Simulation summary

With PBEsol, we obtain for polar orthorhombic (Pca21) Hf0.5Zr0.5O2 with Mg on 6.25% of the cation sites and compensating vacancies on 3.12% of the O sites ((001) film at 0% biaxial strain, one quasi-random Hf15Zr15Mg2O62 cell, lowest unconstrained path found for polarization reversal in 32 formula units) (remark: not checked against measurements) a switching barrier of 27.3 meV per formula unit.
With PBEsol, we obtain for polar orthorhombic (Pca21) HfO2 with Se on 1.56% of the anion sites (stress-free, Hf32O63Se cell, uniform polarization reversal with oxygen crossing the cation planes, through Pbcm) (remark: not checked against measurements) a switching barrier of 144.8 meV per formula unit, an energy of the reversed state relative to the start, with the dopants left in place of 0.1 meV per formula unit and a spontaneous polarization (half the charge switched along c) of 64.7 μC/cm².
With PBEsol, we obtain for (Mg, Si)-codoped w-AlN with Mg on 8.33% and Si on 8.33% of cation sites ((0001) film at +1% biaxial strain, one quasi-random Al40Mg4Si4N48 cell, lowest unconstrained path found for polarization reversal in 48 formula units) (remark: not checked against measurements) a switching barrier of 81.2 meV per formula unit.
Calculations on wurtzite Al0.75Sc0.25N with Zr on 6.25% of the cation sites and compensating vacancies on 2.08% of the cation sites ((0001) film at +1% biaxial strain, one quasi-random Al32Sc12Zr3N48 cell, uniform polarization reversal through the layered hexagonal structure) with PBEsol (remark: not checked against measurements) yield a switching barrier of 111.1 meV per formula unit, an energy of the reversed state relative to the start, with the dopants left in place of 8.2 meV per formula unit and a spontaneous polarization (half the charge switched along c) of 91.2 μC/cm².
With HSE06 on r2SCAN+rVV10 geometries, we obtain for (Mg, Sn)-codoped w-AlN with Mg on 25% and Sn on 25% of cation sites (stress-free, one quasi-random Al24Mg12Sn12N48 cell, lowest unconstrained path found for polarization reversal in 48 formula units) (remark: not checked against measurements) a switching barrier of 77.1 meV per formula unit.
Calculations on ferroelectric Pca21-phase ZrO2 with uncompensated V_O (3.12% of O sites) ((111) film at 0% biaxial strain, Zr32O62 cell, uniform polarization reversal with oxygen crossing the cation planes, through Pbcm) with LDA (remark: not checked against measurements) yield a switching barrier of 114.4 meV per formula unit, an energy of the reversed state relative to the start, with the dopants left in place of 2.5 meV per formula unit and a spontaneous polarization (half the charge switched along c) of 63.6 μC/cm².
With r2SCAN, we obtain for wurtzite-type Al0.75Sc0.25N containing O at 6.25% of anion sites and charge-balancing cation vacancies at 2.08% of cation sites ((0001) film at +2% biaxial strain, one quasi-random Al35Sc12N45O3 cell, lowest unconstrained path found for polarization reversal in 48 formula units) (remark: not checked against measurements) a switching barrier of 58.2 meV per formula unit.
With r2SCAN+rVV10, we obtain for zinc-doped Hf0.5Zr0.5O2 in the polar Pca2_1 phase, Zn on 3.12% of cation sites with compensating V_O on 1.56% of O sites ((111) film at 0% biaxial strain, one quasi-random Zr16Hf15ZnO63 cell, uniform polarization reversal through the tetragonal structure) (remark: not checked against measurements) a switching barrier of 47.4 meV per formula unit, an energy of the reversed state relative to the start, with the dopants left in place of 10.4 meV per formula unit, a spontaneous polarization (half the charge switched along c) of 49.2 μC/cm² and a spontaneous polarization (normal to the film) of 28.7 μC/cm².
Calculations on strontium-doped Hf0.5Zr0.5O2 in the polar Pca2_1 phase, Sr on 3.12% of cation sites with compensating V_O on 1.56% of O sites ((111) film at 0% biaxial strain, one quasi-random Zr16Hf15SrO63 cell, uniform polarization reversal with oxygen crossing the cation planes, through Pbcm) with HSE06 on r2SCAN+rVV10 geometries (remark: not checked against measurements) yield a switching barrier of 173.8 meV per formula unit.
With r2SCAN+rVV10, we obtain for (Li, P)-codoped w-AlN with Li on 4.17% and P on 4.17% of cation sites (stress-free, one quasi-random Al44Li2P2N48 cell, lowest unconstrained path found for polarization reversal in 48 formula units) (remark: not checked against measurements) a switching barrier of 86.2 meV per formula unit.
With r2SCAN+rVV10, we obtain for scandium-doped HfO2 in the polar Pca2_1 phase, Sc on 6.25% of cation sites with compensating V_O on 1.56% of O sites ((001) film at -1% biaxial strain, one quasi-random Hf30Sc2O63 cell, uniform polarization reversal through the tetragonal structure) (remark: not checked against measurements) a switching barrier of 67.8 meV per formula unit, an energy of the reversed state relative to the start, with the dopants left in place of 6.0 meV per formula unit and a spontaneous polarization (half the charge switched along c) of 53.2 μC/cm².
Calculations on (Zn, Ti)-codoped w-GaN with Zn on 16.7% and Ti on 16.7% of cation sites ((0001) film at +2% biaxial strain, one quasi-random Ga32Zn8Ti8N48 cell, lowest unconstrained path found for polarization reversal in 48 formula units) with PBEsol (remark: not checked against measurements) yield a switching barrier of 82.4 meV per formula unit.